First-principles data

Task: estimate the r²SCAN result for SrMgPt(100) [Pnma].
Answer: E_surf 0.84 J m⁻²

Q: What does r²SCAN give for the (011) surface plane of calcio-olivine (Ca2SiO4)?
A: The E_surf is 1.22 J m⁻².

Task: estimate the r2SCAN+rVV10 result for Tl2SnTeSe4(110) [I4/mcm].
Answer: E_surf 0.31 J m⁻²

Task: estimate the r2SCAN+rVV10 result for Li2NiIn(331) [F-43m] (no spin).
Answer: E_surf 1.07 J m⁻²

Q: What does r2SCAN+rVV10 give for the (11-20) surface of InAlSe3 [P61]?
A: The E_surf is 0.51 J m⁻².

Q: What does r²SCAN give for NbFeB(21-31) [P-62m]?
A: The E_surf is 3.32 J m⁻².

Q: What does r²SCAN give for the (211) surface of Ta3Ga2 [P4/mbm]?
A: The E_surf is 2.42 J m⁻².

Task: estimate the r²SCAN result for Th6MnHg2(11-20) [P-62m].
Answer: E_surf 1.03 J m⁻²

Task: estimate the r²SCAN result for the (110) surface of NaO3 [Imm2].
Answer: E_surf 0.20 J m⁻²

Q: What does r²SCAN give for Mg2Pd6P(103) [Immm]?
A: The E_surf is 1.36 J m⁻².

Q: What does r²SCAN give for ScInS3(211) [I4_1/amd] (remark: may be polar)?
A: The E_surf is 0.58 J m⁻².

Task: estimate the r²SCAN result for the (311) surface of C15 CaPd2 [Fd-3m].
Answer: E_surf 1.24 J m⁻²

Task: estimate the r2SCAN+rVV10 result for Cs2HgAsI6(111) [Fm-3m].
Answer: E_surf 0.15 J m⁻²

Task: estimate the r²SCAN result for the (110) surface of Sr2RuTaO6 [P21/c].
Answer: E_surf 1.41 J m⁻²

Task: estimate the r²SCAN result for YZr2N3(001) [I4/mmm].
Answer: E_surf 1.35 J m⁻²

Task: estimate the r²SCAN result for Ti3W13(10-11) [R-3m].
Answer: E_surf 3.58 J m⁻²

Q: What does r2SCAN+rVV10 give for the (001) surface of InNb3O9 [P21]?
A: The E_surf is 1.27 J m⁻².

Task: estimate the r²SCAN result for the (11-2) surface of Pr2Rh2Cu [C2/c].
Answer: E_surf 1.23 J m⁻²

Task: estimate the r²SCAN result for the (10-12) surface of RaAl(BO3)F2 [P-62c].
Answer: E_surf 0.71 J m⁻²

Task: estimate the r2SCAN+rVV10 result for ZnIn2SnSb4(213) [I-42m] (remark: may be polar).
Answer: E_surf 0.71 J m⁻²

Q: What does r2SCAN+rVV10 give for Na7Cd2(11-21) [P-3m1]?
A: The E_surf is 0.36 J m⁻².

Task: estimate the r2SCAN+rVV10 result for Cd5TeS4(100) [I-4m2].
Answer: E_surf 0.51 J m⁻²

Q: What does r²SCAN give for YPt2Zn4(221) [P4_2/mnm]?
A: The E_surf is 1.27 J m⁻².

Q: What does r²SCAN give for ilmenite-type MgTiO3(10-17)?
A: The E_surf is 1.19 J m⁻².